DFT results

With hybrid DFT (HSE06), we obtain for a Fe atom occupying a Nb lattice site (Fe(Nb)) (site 2 of 2) in TaNb2MoS8 [P1, triclinic] (1 in 4) (remark: doubtful: it includes the strain energy of another functional's geometry) a substitution energy of 3.49 eV.
Calculations on Ca substituting for Mg in MgO2 [Pa-3] (1 in 16) with WC (remark: doubtful: it includes the strain energy of another functional's geometry) yield a substitution energy of -0.46 eV.
With r2SCAN+D3(BJ)-ATM, we obtain for a Cu atom occupying a Ca lattice site (Cu(Ca)) in ordered Sr0.8Ca0.2O [I4/m, tetragonal] (1 in 4) a substitution energy of 6.25 eV.
With r2SCAN-L, we obtain for an Au atom occupying a Pt lattice site (Au(Pt)) in PtCoO2 delafossite (1 in 7) (remark: doubtful: it includes the strain energy of another functional's geometry) a substitution energy of 0.90 eV.
Calculations on Ba substituting for K (site 1 of 2) in K3Ta2PbO9 [P-3m1] (1 in 6) with MACE-MPA-0 (machine-learned potential) yield a substitution energy of -4.40 eV.
Calculations on a Hg atom occupying an Al lattice site (Hg(Al)) (site 2 of 2) in ordered Ga0.25Al0.75N [P-4m2, tetragonal] (1 in 24) with hybrid DFT (HSE06) (remark: doubtful: it includes the strain energy of another functional's geometry) yield a substitution energy of 7.75 eV.
With DFT (LDA), we obtain for a Ga atom occupying a B lattice site (Ga(B)) in CuHg2BSe4 [I-4, tetragonal] (1 in 5) (remark: doubtful: it includes the strain energy of another functional's geometry) a substitution energy of -1.23 eV.
With SevenNet-l3i5 (machine-learned potential), we obtain for Ir substituting for Co (8-fold site) in Co4Ga3Ge [P4/mmm] (1 in 16) a substitution energy of -0.01 eV.
With DFT (r2SCAN), we obtain for a Ge atom occupying a Bi lattice site (Ge(Bi)) in Cs2Sr2AsBi [P4mm, tetragonal] (1 in 4) a substitution energy of 2.13 eV.
Calculations on a Mg atom occupying an Ag lattice site (Mg(Ag)) (site 2 of 3) in Pt3Ag5 [P4/mmm, tetragonal] (1 in 20) with r2SCAN+SOC (remark: doubtful: it includes the strain energy of another functional's geometry) yield a substitution energy of -1.29 eV.
Calculations on a Mg atom occupying an Al lattice site (Mg(Al)) (site 1 of 2) in Ga3Al2N4P [Cm, monoclinic] (1 in 6) with DFT-PBEsol yield a substitution energy of 0.87 eV.
With DFT (r2SCAN), we obtain for As substituting for P in RbKAuP [Ama2] (1 in 8) a substitution energy of -0.12 eV.
Calculations on a Zn atom occupying an Ir lattice site (Zn(Ir)) (site 1 of 2) in NbIr [Pmma, orthorhombic] (1 in 12) with DFT (r2SCAN) yield a substitution energy of 1.05 eV.
Calculations on an Au atom occupying an Ir lattice site (Au(Ir)) (site 1 of 2) in TaIr [Pmma, orthorhombic] (1 in 12) with optB86b-vdW (remark: doubtful: it includes the strain energy of another functional's geometry) yield a substitution energy of 1.17 eV.
With rSCAN, we obtain for an Al atom occupying a B lattice site (Al(B)) in CsB3H3 [Fm-3m, cubic] (1 in 24) (remark: doubtful: it includes the strain energy of another functional's geometry) a substitution energy of 1.95 eV.
Calculations on a Bi atom occupying a Hf lattice site (Bi(Hf)) (site 1 of 2) in Hf2ZrTaS8 [P2/m, monoclinic] (1 in 4) with r2SCAN+D3(BJ) yield a substitution energy of 5.45 eV.
With DFT (r2SCAN), we obtain for a Be atom occupying a Sb lattice site (Be(Sb)) (6-fold site) in Sb4Te3 [R-3m, rhombohedral] (1 in 16) a substitution energy of -0.06 eV.
Calculations on an Au atom occupying a Cu lattice site (Au(Cu)) in Ca2Pt3CuGa4 [P-4m2, tetragonal] (1 in 4) with PET-MAD-S 1.6 (machine-learned potential) yield a substitution energy of -0.48 eV.
With PET-OMat-S (machine-learned potential), we obtain for an As atom occupying a Se lattice site (As(Se)) (next to 2 Hg and 2 Zn) in CdHg2Zn2Se5 [F222, orthorhombic] (1 in 15) a substitution energy of 1.26 eV.
Calculations on a Si atom occupying a Sb lattice site (Si(Sb)) in InSb [P3m1, trigonal] (1 in 18) with DFT (r2SCAN) (remark: doubtful) yield a substitution energy of 1.16 eV.
With r2SCAN+rVV10, we obtain for a Co atom occupying a Cd lattice site (Co(Cd)) in wurtzite-stannite Cu2CdSiS4 (1 in 4) (remark: doubtful: it includes the strain energy of another functional's geometry) a substitution energy of 0.75 eV.
Calculations on Zn substituting for C (2-fold site) in Mg2C3 [Pnnm] (1 in 24) with N12 yield a substitution energy of 4.96 eV.
With DFT-PBEsol, we obtain for Hg substituting for Na in KNa2VO4 [I-42m] (1 in 8) a substitution energy of 3.56 eV.
Calculations on an Al atom occupying a Zn lattice site (Al(Zn)) (next to 3 In and 6 La) in LaZnIn [P31m, trigonal] (1 in 9) with hybrid DFT (HSE06) yield a substitution energy of -0.14 eV.